First-principles data

When Sn2Si2Ge (space group R3m) (-0.8% uniaxial strain along [0001]) is calculated with GFN1-xTB (tight binding), the total energy per atom referenced to zero strain is 0.434 meV per atom and the uniaxial stress (tension positive) is -0.729 GPa. We ran Stillinger-Weber (force field) on Cd3Hg2Zn3S8 (space group P3m1) (-2% biaxial strain in the (0001) plane) and found that its total energy per atom referenced to zero strain is 8.400 meV per atom and its average of the two in-plane principal stresses (tension taken as positive) is -2.965 GPa. When CdO (space group I4/m) (+3.6% uniaxial strain along [100], other dimensions held) is calculated with PET-OMAD-S (machine-learned potential), the total energy per atom referenced to zero strain is 7.908 meV per atom and the uniaxial stress (tension positive) is 3.673 GPa. When CuAl (space group Pm-3m) (+2.4% biaxial strain in the (001) plane, other dimensions held) is calculated with HSE06 (remark: doubtful), the total energy per atom referenced to zero strain is 9.868 meV per atom. When LiLa2AuO2Te2 (space group P-4m2) (+0.75% biaxial strain in the (001) plane) is calculated with r2SCAN+D3(BJ), the total energy per atom referenced to zero strain is 0.916 meV per atom and the average of the two in-plane principal stresses (tension taken as positive) is 0.909 GPa. We ran MACE-MPA-0 (machine-learned potential) on InScAl3N5 (space group R3m) (+1.2% uniaxial strain along [0001]) and found that its total energy per atom referenced to zero strain is 1.509 meV per atom and its uniaxial stress (tension positive) is 3.236 GPa. When CoNiCuAl3 (space group P3m1) (+1.6% biaxial strain in the (11-20) plane) is calculated with SevenNet-0 (machine-learned potential), the total energy per atom referenced to zero strain is 3.492 meV per atom and the average of the two in-plane principal stresses (tension taken as positive) is 2.790 GPa. When ScTiZr6Cu4 (space group I4mm) (+1.2% biaxial strain in the (001) plane) is calculated with SevenNet-l3i5 (machine-learned potential), the total energy per atom referenced to zero strain is 1.184 meV per atom and the average of the two in-plane principal stresses (tension taken as positive) is 0.819 GPa. When B4 MgSe (-4.5% biaxial strain in the (10-10) plane, other dimensions held) is calculated with r2SCAN, the total energy per atom referenced to zero strain is 39.31 meV per atom and the average of the two in-plane principal stresses (tension taken as positive) is -5.767 GPa. We ran PET-OMat-S (machine-learned potential) on Pt3Au6ZnHg2 (space group Cmm2) (+1% biaxial strain in the (100) plane) and found that its total energy per atom referenced to zero strain is 0.749 meV per atom and its average of the two in-plane principal stresses (tension taken as positive) is 0.663 GPa. When Rb2Sc2F4Br3Cl (space group I4mm) (-4.5% biaxial strain in the (001) plane, other dimensions held) is calculated with PBEsol, the total energy per atom referenced to zero strain is 48.17 meV per atom and the average of the two in-plane principal stresses (tension taken as positive) is -7.955 GPa. When Be3ZnSeTe3 (space group Pm) (-1% biaxial strain in the (100) plane) is calculated with GFN1-xTB (tight binding), the total energy per atom referenced to zero strain is 2.495 meV per atom and the average of the two in-plane principal stresses (tension taken as positive) is -1.823 GPa. When GaAl2N3 (space group P63mc) (+0.5% biaxial strain in the (0001) plane) is calculated with PET-OMat-S (machine-learned potential), the total energy per atom referenced to zero strain is 0.743 meV per atom and the average of the two in-plane principal stresses (tension taken as positive) is 2.143 GPa. When HfAuIn (space group F-43m) (-1% biaxial strain in the (001) plane) is calculated with PET-OMat-S (machine-learned potential), the total energy per atom referenced to zero strain is 2.331 meV per atom and the average of the two in-plane principal stresses (tension taken as positive) is -1.658 GPa. We ran PET-OMAD-S+D3(BJ) (machine-learned potential) on In3GaSe4 (space group R3m) (+3% biaxial strain in the (0001) plane) and found that its total energy per atom referenced to zero strain is 12.45 meV per atom and its average of the two in-plane principal stresses (tension taken as positive) is 2.385 GPa. We ran PET-OMat-S (machine-learned potential) on rock-salt MgTe (+0.5% biaxial strain in the (001) plane) and found that its total energy per atom referenced to zero strain is 0.412 meV per atom and its average of the two in-plane principal stresses (tension taken as positive) is 0.492 GPa. When AlSiTe (space group R-3m) (+3% shear strain between [1-100] and [0001]) is calculated with r2SCAN+rVV10, the total energy per atom referenced to zero strain is 0.995 meV per atom and the shear stress component is 0.417 GPa. We ran PET-MAD-S 1.6 (machine-learned potential) on CdS (space group P42/mnm) (-3.6% uniaxial strain along [110]) and found that its total energy per atom referenced to zero strain is 3.962 meV per atom and its uniaxial stress (tension positive) is -1.327 GPa. We ran r2SCAN+D3(BJ) on Ca2AsPS6 (space group R3) (-1% biaxial strain in the (0001) plane) and found that its total energy per atom referenced to zero strain is 1.410 meV per atom and its average of the two in-plane principal stresses (tension taken as positive) is -0.951 GPa. We ran PBEsol on LiCd2GaS4 (space group I-42m) (+3% biaxial strain in the (001) plane) and found that its total energy per atom referenced to zero strain is 5.268 meV per atom and its average of the two in-plane principal stresses (tension taken as positive) is 1.243 GPa. We ran Stillinger-Weber (force field) on Cd4S3Te (space group Cm) (-0.5% uniaxial strain along [100]) and found that its total energy per atom referenced to zero strain is 0.187 meV per atom and its uniaxial stress (tension positive) is -0.458 GPa. We ran r2SCAN on MgGaAlSeSTe2 (space group P1) (+1.5% biaxial strain in the (010) plane) and found that its total energy per atom referenced to zero strain is 2.607 meV per atom and its average of the two in-plane principal stresses (tension taken as positive) is 0.973 GPa. We ran PET-OMat-S (machine-learned potential) on AlPO4 (space group P21) (-2.4% biaxial strain in the (001) plane) and found that its total energy per atom referenced to zero strain is 1.993 meV per atom and its average of the two in-plane principal stresses (tension taken as positive) is -0.836 GPa. When CsAcSeTe (space group R3m) (-2.4% uniaxial strain along [0001], other dimensions held) is calculated with PET-OMat-S (machine-learned potential), the total energy per atom referenced to zero strain is 3.047 meV per atom and the uniaxial stress (tension positive) is -0.973 GPa. When PtSe (space group R3m) (+3% biaxial strain in the (0001) plane) is calculated with PET-OMAD-S (machine-learned potential), the total energy per atom referenced to zero strain is 12.98 meV per atom and the average of the two in-plane principal stresses (tension taken as positive) is 3.488 GPa. We ran PBEsol on Sn5S2Se2Te (space group R3m) (+2.4% biaxial strain in the (10-10) plane, other dimensions held) and found that its total energy per atom referenced to zero strain is 11.32 meV per atom and its average of the two in-plane principal stresses (tension taken as positive) is 2.750 GPa. We ran PET-MAD-S 1.6 (machine-learned potential) on GaAlN2 (space group P4/nmm) (+4.5% shear strain between [110] and [001]) and found that its total energy per atom referenced to zero strain is 14.34 meV per atom and its shear stress component is 11.60 GPa. We ran MACE-MPA-0 (machine-learned potential) on Ca3ZnO4 (space group Cmmm) (-2.4% uniaxial strain along [001], other dimensions held) and found that its total energy per atom referenced to zero strain is 5.228 meV per atom and its uniaxial stress (tension positive) is -5.482 GPa. We ran PBEsol on MgZn2O3 (space group I4/mmm) (+1.5% biaxial strain in the (001) plane) and found that its total energy per atom referenced to zero strain is 2.718 meV per atom and its average of the two in-plane principal stresses (tension taken as positive) is 3.523 GPa. When ZrSn2Se4Te2 (space group P3m1) (+1.5% biaxial strain in the (0001) plane) is calculated with HSE06+D3(BJ), the total energy per atom referenced to zero strain is 3.596 meV per atom and the average of the two in-plane principal stresses (tension taken as positive) is 1.563 GPa. We ran r2SCAN+rVV10 on ScAl3N4 (space group P3m1) (+1% biaxial strain in the (0001) plane, other dimensions held) and found that its total energy per atom referenced to zero strain is 3.097 meV per atom and its average of the two in-plane principal stresses (tension taken as positive) is 4.403 GPa. When K2TlAsCl6 (space group R3) (+1.6% biaxial strain in the (11-20) plane, other dimensions held) is calculated with r2SCAN, the total energy per atom referenced to zero strain is 1.941 meV per atom and the average of the two in-plane principal stresses (tension taken as positive) is 0.594 GPa.